First-principles data

PdPtNi2Ge2 (space group P4mm), Si substituting for Ge (next to 4 Ni, 1 Pd and 4 Pt), 1 in 8 by r2SCAN meta-GGA → energy of substitution -0.79 eV
TiTa$_{2}$WN$_{4}$ (space group No. 156), Sb at the Ta position (SbTa) (site 2 of 2), doped with 25% antimony by r2SCAN meta-GGA → lattice constant a 2.935 Å, unit-cell edge length c 11.94 Å, mean distance between the dopant and its 6 nearest neighbours 2.716 Å, volumetric strain based on volume per atom 7.517 %
ordered FeGa$_{0.5}$Al$_{0.5}$ (space group No. 225) by PBEsol+DMFT → largest lasting magnetic moment of any d shell in the paramagnetic regime 0.627 μB, highest instantaneous on-site magnetic moment of the d electrons 1.764 μB
Sc4InN3 (space group P63/mmc), Ta substituting for Sc (3-fold site), 1 in 24 by PET-MAD-S 1.6 (machine-learned potential) → energy of substitution 1.69 eV
corundum-type dititanium trioxide (space group No. 167) by r2SCAN+D3(BJ) → DOS within ~0.4 eV of E$_{F}$ 0.529 states/eV per atom
Nb-Ir compound NbIr (space group P4/mmm, tetragonal), bismuth substituting for iridium, substituted fraction x = 1/16 by PET-OMat-S (machine-learned potential) → energy of substitution 2.25 eV
ordered Sr$_{0.25}$Ca$_{0.75}$PdP (space group No. 25) by DFT (PBEsol) → V/N 19.9 Å^3/atom
monoclinic distrontium silicate, Mg at the Si position (MgSi), 1 out of 4 by SevenNet-0 (machine-learned potential) → energy of substitution 6.78 eV
B$_{3}$AlNAs$_{2}$P (space group No. 38) by HSE06 hybrid DFT → direction-averaged hole mass m$_{h}$ (harmonic mean) 0.262 m0, B$_{3}$AlNP$_{3}$–B$_{3}$AlNAs$_{3}$ mixing energy (Amm2 endmembers as reference) 35.80 meV atom⁻¹
LiTl(110) surface (space group No. 221), 12.1 Å thin film by rev-vdW-DF2 (remark: doubtful) → DOS within ~0.2 eV of E$_{F}$ 0.381 states/eV per atom
Au12Ag3Cu (space group P4/mmm), neutral Au vacancy (site 3 of 5), 32-atom cell, from the pure elements by MACE-MPA-0 (machine-learned potential) → E$_{form}$ 0.60 eV
NiCuF$_{6}$(11$\bar{2}$0) surface (space group No. 148), 4.9 Å thin film by HSE06 hybrid DFT → magnetization M 0.38 μB/atom
Ba$_{8}$AuIn$_{2}$(001) surface (space group No. 12), 15.1 Å thin film by HSE06 hybrid DFT → DOS within ~0.2 eV of E$_{F}$ 0.835 states/eV per atom
VSn$_{2}$(101) surface (space group No. 140), 4.1 Å thin film by r2SCAN meta-GGA → surface energy 0.80 J/m2
Fe$_{3}$Co$_{8}$NiPd (space group No. 8) by r2SCAN meta-GGA (remark: doubtful: it includes the strain energy of another functional's geometry) → enthalpy of formation -0.01 eV/atom
Rb$_{2}$PdH$_{4}$(100) surface (space group No. 139), 12.0 Å thin film by PET-OMAD-S (machine-learned potential) → surface energy 0.22 J/m2
ordered NbAs$_{0.25}$P$_{0.75}$ (space group No. 8), Sb at the As position (SbAs) (site 1 of 2), 1 out of 4 by DFT (PBEsol) (remark: doubtful: the average over energy may be far from the value at the Fermi level itself, and can even change the other way) → DOS within ~0.4 eV of E$_{F}$ 0.286 states/eV per atom
VCr (space group No. 227) by optB86b-vdW (remark: doubtful: it includes the strain energy of another functional's geometry) → enthalpy of formation -0.05 eV/atom
PtPd$_{8}$(001) surface (space group No. 139), 7.8 Å thin film by EAM (force field) → surface energy 1.71 J/m2
KRhSe$_{2}$ (space group No. 160) by DFT-LDA → calculated largest energy gap near the Fermi level 0.606 eV, calculated highest occupied to lowest unoccupied eigenvalue gap 0.606 eV
CoPt$_{2}$Ni(110) surface (space group No. 25), 8.6 Å thin film by DFT (PBEsol) → surface energy 1.99 J/m2
Sr$_{3}$Al$_{2}$SnGe (space group No. 44), neutral Al-on-Sn antisite defect (AlSn), 35-atom supercell, referenced to the pure elements by PET-OMat-S (machine-learned potential) → E$_{form}$ 1.03 eV
SnGe$_{11}$ (space group No. 115) by r2SCAN meta-GGA → lattice constant a 4.068 Å, unit-cell edge length c 17.27 Å
Mn2IrSi (space group F-43m) by DFT (PBEsol) → calculated VBM–CBM gap 0.00 eV